* scandium bismuth arsenide Sc2BiAs in R-3m, No. 166: PET-OMAD-S (machine-learned potential) (remark: without LO-TO splitting) ω_max(Γ) 230 1/cm
* γ-CuTi in P4/nmm, No. 129, +1.5% shear strain between [100] and [001]: PBEsol min. optical phonon freq. at Γ (imag. as negative) 181.0 1/cm
* CaCu4Bi2 in R-3m: LDA density of states within about 0.2 eV of the Fermi energy 0.327 states/eV per atom
* Ca-Pt-Ag compound Ca6PtAg in Amm2, No. 38, +2.25% uniaxial strain along [010]: PBEsol density of states within about 0.2 eV of the Fermi energy 0.760 states/eV per atom, energy difference ΔE with respect to the unstrained lattice 1.188 meV per atom, uniaxial stress σ (positive in tension) 0.561 GPa